DFT results

Calculations on the reaction HCl* + O* → OH* + Cl* on Mo(110) with harmonic transition-state theory on optB88-vdW//rev-vdW-DF2 (remark: the same calculation in rev-vdW-DF2 missed its lab check on barriers; no saddle, as the path falls straight to the products) yield a log10 of the forward rate constant in s⁻¹ at 200 °C, per site at unit coverages of 13.0, a log10 of the forward rate constant in s⁻¹ at 300 °C, per site at unit coverages of 13.0, a log10 of the forward rate constant in s⁻¹ at 400 °C, per site at unit coverages of 12.9 and a log10 of the backward rate constant in site⁻¹ s⁻¹ at 300 °C and unit coverages of 3.6. Calculations on the transfer of one CH3CH(CH2)CH3 ligand from adsorbed Al(CH3CH(CH2)CH3)2 to the Al/Ni-terminated NiAl(110) surface to leave adsorbed Al(CH3CH(CH2)CH3) with harmonic transition-state theory on r2SCAN+rVV10//rev-vdW-DF2 (remark: the same calculation in rev-vdW-DF2 missed its lab check on barriers; the saddle has no imaginary mode on a rigid slab) yield a log₁₀ of the forward rate constant k_f (s⁻¹) at 200 °C of 7.7, a log₁₀ of the forward rate constant k_f (s⁻¹) at 300 °C of 8.4, a log₁₀ of the forward rate constant k_f (s⁻¹) at 400 °C of 8.9 and a log10 of the backward rate constant in site⁻¹ s⁻¹ at 300 °C and unit coverages of 10.7. With harmonic transition-state theory on rev-vdW-DF2, we obtain for the reaction Ru(EtCp)* → Ru* + (EtCp)* on Ru(10-11) (remark: this method missed its lab check on barriers; an earlier saddle may be higher; only an estimate, as no saddle converged) a log₁₀ of the forward rate constant k_f (s⁻¹) at 200 °C of 0.7, a log₁₀ of the forward rate constant k_f (s⁻¹) at 300 °C of 2.8, a log₁₀ of the forward rate constant k_f (s⁻¹) at 400 °C of 4.3 and a log10 of the backward rate constant in site⁻¹ s⁻¹ at 300 °C and unit coverages of 1.7. With harmonic transition-state theory on r2SCAN+rVV10//rev-vdW-DF2, we obtain for the bond scission of adsorbed Ir(CH2CHCH2)3 that gives Ir(CH2CHCH2)2(CH2CCH2)* and H* on iridium (111) (remark: the same calculation in rev-vdW-DF2 missed its lab check on barriers) a log₁₀ of the forward rate constant k_f (s⁻¹) at 200 °C of 10.7, a log₁₀ of the forward rate constant k_f (s⁻¹) at 300 °C of 11.2, a log₁₀ of the forward rate constant k_f (s⁻¹) at 400 °C of 11.5, a log10 of the backward rate constant in site⁻¹ s⁻¹ at 300 °C and unit coverages of -17.0 and a reactive sticking coefficient at 300 °C (log10) of 0.0. With harmonic transition-state theory on r2SCAN+rVV10//rev-vdW-DF2, we obtain for bond scission in SiCl3I* yielding SiCl3* + I* on hexagonal MoSi2(10-11) terminated by Si atoms (remark: the same calculation in rev-vdW-DF2 missed its lab check on barriers) a log₁₀ of the forward rate constant k_f (s⁻¹) at 200 °C of 8.4, a log₁₀ of the forward rate constant k_f (s⁻¹) at 300 °C of 9.1, a log₁₀ of the forward rate constant k_f (s⁻¹) at 400 °C of 9.7 and a reactive sticking coefficient at 300 °C (log10) of -3.2. Calculations on the bond scission of adsorbed CH3CHOH that gives CH2CHOH* and H* on rhodium (111) with harmonic transition-state theory on rev-vdW-DF2 (remark: this method missed its lab check on barriers) yield a log₁₀ of the forward rate constant k_f (s⁻¹) at 200 °C of 8.5, a log₁₀ of the forward rate constant k_f (s⁻¹) at 300 °C of 9.2, a log₁₀ of the forward rate constant k_f (s⁻¹) at 400 °C of 9.7 and a log10 of the backward rate constant in site⁻¹ s⁻¹ at 300 °C and unit coverages of 6.8. With harmonic transition-state theory on r2SCAN+rVV10//rev-vdW-DF2, we obtain for the elementary step CH2NH2* + * → CH2NH* + H* on C54-TiSi2(111) with Si termination (remark: the same calculation in rev-vdW-DF2 missed its lab check on barriers) a log₁₀ of the forward rate constant k_f (s⁻¹) at 200 °C of 3.3, a log₁₀ of the forward rate constant k_f (s⁻¹) at 300 °C of 4.9, a log₁₀ of the forward rate constant k_f (s⁻¹) at 400 °C of 6.0 and a log10 of the backward rate constant in site⁻¹ s⁻¹ at 300 °C and unit coverages of 1.2. Calculations on the reaction cyclo[C(CHCH3)CHCHCHCH]* → CH3CHC(CH)CHCHCH* on Si-terminated CoSi2(111) with harmonic transition-state theory on RPBE//rev-vdW-DF2 yield a log₁₀ of the forward rate constant k_f (s⁻¹) at 200 °C of 1.7, a log₁₀ of the forward rate constant k_f (s⁻¹) at 300 °C of 3.6, a log₁₀ of the forward rate constant k_f (s⁻¹) at 400 °C of 4.9, a log10 of the reverse rate constant in s⁻¹ at 300 °C of 7.1 and a reactive sticking coefficient at 300 °C (log10) of -13.7. Calculations on the bond scission of adsorbed CH3CH(CH3)OH that gives CH3CH(CH3)O* and H* on copper (111) with harmonic transition-state theory on r2SCAN+rVV10//rev-vdW-DF2 (remark: the same calculation in rev-vdW-DF2 missed its lab check on barriers) yield a log₁₀ of the forward rate constant k_f (s⁻¹) at 200 °C of 3.8, a log₁₀ of the forward rate constant k_f (s⁻¹) at 300 °C of 5.4, a log₁₀ of the forward rate constant k_f (s⁻¹) at 400 °C of 6.5, a log10 of the backward rate constant in site⁻¹ s⁻¹ at 300 °C and unit coverages of 1.7 and a reactive sticking coefficient at 300 °C (log10) of -4.8. With harmonic transition-state theory on rev-vdW-DF2, we obtain for HCHO* → HCO* + H* on the Al-terminated Al3Ta(110) surface (remark: this method missed its lab check on barriers) a log₁₀ of the forward rate constant k_f (s⁻¹) at 200 °C of 4.1, a log₁₀ of the forward rate constant k_f (s⁻¹) at 300 °C of 5.8, a log₁₀ of the forward rate constant k_f (s⁻¹) at 400 °C of 6.9 and a reactive sticking coefficient at 300 °C (log10) of 0.0.